Calculated properties

With r2SCAN on HSE06 geometries, we obtain for interstitial As in zinc-blende GaAs in F-43m (charge 0, spin 1/2, about Cs symmetry, nucleus: As with 4 Ga at 2.43 to 2.48 Å, 4.63 Å from the atom with the most spin, mean of 2 alike) (remark: the sign means little, as η is near 1) a quadrupole coupling eQVzz/h of ⁷⁵As of 7.85 MHz.